DFT results

crystal & space group & case & method & remark & W 4f binding energy minus that of tungsten substituting for hafnium in charge state +2 [eV] \\
\hline
ordered Hf$_{0.5}$Zr$_{0.5}$O$_2$ & Pc & complex formed by a vacancy on the oxygen sublattice and a substitutional tungsten impurity at the hafnium site, polar orthorhombic phase, Hf and Zr in alternate (001) planes, charge +2, on the O site with 2 Hf at 2.13 to 2.25 Å and 2 Zr at 2.13 to 2.26 Å, atom: W with 6 O at 1.85 to 2.19 Å, part of the defect & HSE06 ΔSCF on r²SCAN geometries & such values missed their lab check, which had only other elements; the ground state's spin is unsure & -2.07 \\